Calculated properties

Cu on Zn's site in wurtzite ZnO [P63mc] (charge +1, spin 1, about C1 symmetry, nucleus: Cu with 4 O at 1.88 to 1.91 Å, part of the defect and with the most spin) was studied in DD-PBE0 on HSE06 geometries (remark: not checked against measurements; the sign means little, as η is near 1), where its ⁶³Cu quadrupole coupling constant C_Q equals -55.5 MHz.
Within DD-PBE0 on HSE06 geometries, the Cu_Ga defect in wurtzite GaN (charge 0, spin 1, about Cs symmetry, nucleus: Cu with 4 N at 1.96 to 1.99 Å, part of the defect and with the most spin) (remark: not checked against measurements) is found to have a ⁶³Cu quadrupole coupling constant C_Q of -64.7 MHz.
The Cu_i defect in α-quartz SiO2 [P3221] (charge 0, spin 1/2, about C2 symmetry, nucleus: Cu with 2 O at 2.15 to 2.16 Å and 1 Si at 2.33 Å, part of the defect and with the most spin) was studied in PBEsol on HSE06 geometries (remark: not checked against measurements; this charge is never the stable one; the sign means little, as η is near 1), where its ⁶³Cu quadrupole coupling constant C_Q equals 12.0 MHz.